Computed values

Q: What does r²SCAN+D3(BJ) give for Cu2VSeO3 [Cm]?
A: The mean distance between the oxygen site and the 3 closest atoms is 1.924 angstrom.